the gas-phase reaction cyclo[C(CCH2)CHCHCHCH] → cyclo[C(CCH)CHCHCHCH] + H | a collision-limit estimate on r2SCAN-D4//PBE0-D3(BJ) with Lindemann falloff (remark: not checked against measurements) | upper bound on the rate constant as log10(k/s⁻¹), 300 °C, 100 Pa N₂ -13.6
tetragonal (P42/nmc) phase of Hf₀.₅Zr₀.₅O₂ doped with Gd on 6.25% of cation sites, with 1.56% of the O sites vacant for charge compensation, clamped to the polar phase's (111) plane at -1% biaxial strain, in its own lowest orientation, one quasi-random Hf15Zr15Gd2O63 cell | r2SCAN+rVV10 (remark: the tetragonal cell is distorted, and is tetragonal only on average) | mean Born charge of gadolinium 4.03 e | mean Born charge of hafnium 5.24 e | mean Born charge of zirconium 5.39 e | mean Born charge of oxygen -2.66 e
La on the Hf sublattice at the 180° domain boundary on (010) in polar orthorhombic HfO₂ (Pca2_1, No. 29), with the tetragonal pattern reversed and the polar layers in register, which is locally Pbca, charge -1, defect at (0, 0, 0) of the non-polar parent's cell, one defect per 53 Å² of wall, wall moving with oxygen staying in its cation tetrahedron | r2SCAN on r2SCAN+rVV10 geometries (remark: not checked against measurements) | domain-wall propagation barrier in the absence of the defect, at equal wall area 2.063 eV
amorphous oxide of Ga and Zn in the atomic ratio 1:5, O atom (bonded to 4 Zn; 3.16 Å from the defect) at interstitial H (charge +1; as a hydroxyl; nearest metals Zn at 2.3 Å, Zn at 2.4 Å, Zn at 2.5 Å, Zn at 2.7 Å and Zn at 2.7 Å) | DFT (r2SCAN) (remark: such values missed their lab check; a learned potential made the glass; includes a lasting rearrangement of the glass) | oxygen-17 quadrupolar coupling C_Q 2.22 MHz | EFG asymmetry parameter η 0.17
HfO₂ in the polar orthorhombic Pca2_1 phase, (001) film at -2% biaxial strain, uniform polarization reversal with the polar and spacer layers swapping roles | HSE06 on r2SCAN+rVV10 geometries (remark: not checked against measurements) | transition-state energy for polarization switching, relative to the initial polar state 81.9 meV per formula unit
(1̄11)-oriented monoclinic ZrO₂ after surface hydroxylation (4.5 × 10¹⁴ OH/cm² in bridging sites), surface O atom (bonded to H, and to Cl of the adsorbate; donating an H bond to O; 1.2 Å above the adsorbate-free surface's top heavy atom) beside reacted Cl2 (split into Cl (on Zr) and ClHO (with OH from the slab, on Zr)), coverage 0.75 per nm² | PBEsol ΔSCF on r2SCAN+rVV10 geometries (remark: its lab check passed, but had no case like this; other products may be lower; less sure, as electrons probably drifted into a level that the hole pulls down) | O 1s core ionization energy (relative to the vacuum level of the surface with no adsorbate, calibrated using one experimental peak) 537.06 eV | O 1s CLS relative to the substrate component 2.23 eV
Al-doped 3C-SiC (F-43m) with 3.12% of the Si sites substituted (1.5×10²¹ cm⁻³), periodic array of neutral dopants, at the undoped r2SCAN lattice, site symmetry -43m | DFT (r2SCAN) (remark: not checked against measurements) | mean nearest-neighbour distance of aluminum 1.973 Å | distance of Al from the ideal lattice position 0.00 Å | mean undoped-host bond length at the substitution site 1.887 Å
polar orthorhombic (Pca21) Hf0.5Zr0.5O2 with S on 3.12% of the anion sites, stress-free, one quasi-random Hf16Zr16O62S2 cell | r2SCAN+rVV10 | V/N_cation 34.01 Å^3 | ⟨δ_polar⟩ of the anions from fluorite sites 0.327 Å